DFT results

At the r²SCAN level, niobium silicide (NbSi) (Pnma) shows an enthalpy of formation of -0.59 eV atom⁻¹.
According to GGA-PBEsol, intermetallic BaOsGa3 (Pm-3m) has a magnetic moment of 0.00 Bohr magnetons per atom.